DFT results

Formula	Symmetry	System	Method	Remark	Result
NiSi(010) surface step SiCl2I(ad) → SiCl2(ad) + I(ad) (Ni/Si-terminated, cell edges b < a < c)	-	-	r2SCAN+rVV10//rev-vdW-DF2	not checked against measurements	energy change of the surface reaction, each species adsorbed on its own -0.96 eV
acid dissociation equilibrium [Ga(C3H4N2)2(H2O)4]³⁺ ⇌ [Ga(C3H4N2)2(OH)(H2O)3]²⁺ + H⁺ in water	-	ligand, in any protonation state: pyrazole	r2SCAN-D4/SMD//B3LYP-D4 with 12 explicit outer waters	the same calculation in ωB97M-V/SMD missed its lab check; the method's mean absolute error on like measurements is 2.6 log units	ionisation constant pKa at 25 °C 2.1
non-crystalline In-Zn oxide of metal composition In:Zn = 5:1	-	O atom (bonded to 3 In and 1 Zn; 3.86 Å from the defect) at an O vacancy (charge +2; the missing O was bonded to 4 In; nearest metals In at 2.3 Å, In at 2.7 Å, In at 2.7 Å, In at 2.8 Å and In at 3.4 Å)	DFT-r2SCAN	such values missed their lab check; a learned potential made the glass	oxygen-17 quadrupolar coupling C_Q 2.53 MHz; quadrupolar asymmetry parameter ηQ 0.41
reaction Co(tmeda)(C2H5)Cl* → Co(tmeda)(C2H4)Cl* + H* on Co(0001)	-	tmeda: tetramethylethylenediamine	harmonic transition-state theory on r2SCAN+rVV10//rev-vdW-DF2	the same calculation in rev-vdW-DF2 missed its lab check on barriers; a bond is so stretched that an adsorbate may be little more than its pieces; its magnetic state may differ from rev-vdW-DF2's; the barrier may be far too high, as the path may not begin at the reactant's lowest pose; further bonds break past the saddle	log10(k_rev/s⁻¹) at 300 °C, per site at unit coverages -9.5
Si–Si bond rupture in aqueous medium with HF2⁻ as the etching species (silicon represented by the cluster SiF3–SiH(SiH3)2)	-	3 further explicit waters, etchant at 1 mol/L, associative path	ωB97M-V/C-PCM//B3LYP-D4	this method missed its lab check; in ωB97M-V/SMD it lies below a neighboring minimum, so is no barrier from that side	Gibbs free energy of the first transition state (Si-F bond formation and H transfer) relative to the separated reactants at 25 °C 26.3 kJ mol⁻¹
aqueous cleavage of the Si-H bond of Si(OH)-H on an edge of a ten-atom cage cut from silicon and capped with H, as on a (100) face (a cluster model of silicon) by F⁻ with NH4⁺	-	3 further explicit waters, etchant at 1 mol/L, its parts already together, associative path	r2SCAN-D4/SMD//B3LYP-D4	this method missed its lab check	Gibbs free energy barrier at 25 °C (largest rise from the reactants or any preceding minimum) 57.4 kJ mol⁻¹; log10(k_Eyring/s⁻¹) per bond at 25 °C with 1 mol/L pre-associated etchant 2.7
AlN(10-10) with NH2 and H coadsorbed on all surface Al and N sites, respectively (one per site)	-	reaction N-H* + AlH3(NMe3) → N-AlH2(NMe3)* + H2 (first ligand exchange), 0.93 nm² cell	HSE06-D3(BJ)//r2SCAN+rVV10	not checked against measurements	reactant adsorption energy (negative if bound) -1.11 eV; energy of reaction ΔEr at the most favourable site studied (reactants and products both separated) -1.81 eV
InGaZnO4 (IGZO)	P2/m	Co dopant on a Ga site (Co_Ga), Ga and Zn ordered in rows, charge -1, spin 3/2, about Cs symmetry, nucleus: In with 6 O at 2.15 to 2.22 Å, 3.6 Å from the atom with the most spin, mean of 2 alike	r2SCAN on HSE06 geometries	-	¹¹⁵In nuclear quadrupole coupling constant 151 MHz; Voronoi spin population of the atom 0.001 electrons